DFT results

Sc3CAs (Cmcm, orthorhombic) was studied in SOGGA (remark: doubtful: it includes the strain energy of another functional's geometry), where its formation energy from the elements equals -0.89 eV/atom.

Within HSE, substitutional ruthenium on the zirconium site in t-zirconia (1 in every 16 substituted) is found to have a calculated max. energy gap near EF of 2.416 eV, a calculated gap between the highest occupied and lowest unoccupied levels of 2.416 eV, a total spin moment ms of the cell of 2 μB and a max. atomic spin moment ms of 1.292 μB. Experiment gives undoped ZrO2 (tetragonal, P42/nmc) a band gap of 5.8 eV.

Substitutional lanthanum on the strontium site in Ba5Sr2Ca5 (C2/m, monoclinic) (1 in every 6 substituted) was studied in HSE, where its substitution energy equals 0.53 eV.

A neutral hydrogen interstitial in Au4Al3 (I4/mmm, tetragonal) (supercell size: 35 atoms, reference: pure elements) was studied in PET-MAD-S 1.6 (machine-learned potential), where its formation enthalpy equals 0.89 eV.

The (010) surface of Ti5In (Cmmm) (12.5 Å film) was studied in HSE, where its calculated energy band gap equals 0.00 eV.

Within GGA-PBEsol, Si substituting for Sn in La5Sn3O (P63/mcm) (1 in 12) is found to have a unit-cell parameter a of 9.335 Å, a unit-cell edge length c of 6.578 Å, an average distance from the dopant site to its 13 nearest neighbors of 3.487 Å and a ΔV_atom/V_atom of -1.298 %.

ZrTi2VSi8 (Amm2, orthorhombic) was studied in DFT-LDA, where its electronic DOS in a window of about ±0.4 eV centered on the Fermi energy equals 0.410 states/eV per atom.

Within SOGGA, substitutional bismuth on the tin site in SnAl4O7 (Pmn2_1, orthorhombic) (1 in every 4 substituted) is found to have a total spin moment ms of the cell of 1.001 μB.

A neutral hydrogen interstitial in CaMnFeGe2 (I-4m2, tetragonal) (supercell size: 25 atoms, reference: pure elements) was studied in r²SCAN, where its formation enthalpy equals 0.25 eV.

the (11-20) MgPbSnS3 surface (P3m1, trigonal) (slab thickness = 9.9 Å) was studied in GGA-PBEsol, where its IP equals 4.35 eV.

Within HSE, a (11-20)-oriented surface of hafnium indium carbide (Hf2InC) (R3m, rhombohedral) (slab thickness = 4.9 Å) (remark: doubtful: it includes the strain energy of another functional's geometry) is found to have a surface energy per unit area of 2.31 J/m².

Within HSE, a (001)-oriented surface of dicalcium silicate (Ca2SiO4) (C2/c, monoclinic) (slab thickness = 14.9 Å) is found to have an IP of 7.56 eV.

A (10-11)-oriented surface of ferric oxide (Fe2O3) (R-3c, rhombohedral) (slab thickness = 5.8 Å) was studied in r²SCAN, where its electronic DOS in a window of about ±0.2 eV centered on the Fermi energy equals 0.361 states/eV per atom, its spin polarization near the Fermi level equals 24.42 % and its max. atomic spin moment ms equals 3.195 μB.

Within EAM (force field), Au6CuAl2 (Fmmm, orthorhombic) (remark: doubtful: it relaxed to a cell whose proportions differ from the given one's by over 8%) is found to have a cell volume per atom of 16.5 Å³/atom.

LaO (I-43m) was studied in TM (remark: doubtful: it includes the strain energy of another functional's geometry), where its formation energy from the elements equals -2.84 eV/atom.

the (100) CoNiCu surface (P4/nmm, tetragonal) (slab thickness = 6.2 Å) was studied in GGA-PBEsol, where its average nearest-neighbour interatomic distance equals 2.388 Å, its film thickness (nucleus to nucleus) equals 4.904 Å and its separation of the closest pair of atoms equals 2.334 Å.